| Formula | Symmetry | Functional | Result |
|---|---|---|---|
| Al8Ir2RhTi | P4/mmm | r²SCAN | bulk resistivity at room temperature 67.8 μΩ-cm |
| ordered Ba0.8Ca0.2Se | R-3m | r²SCAN | theoretical E_gap 2.30 eV |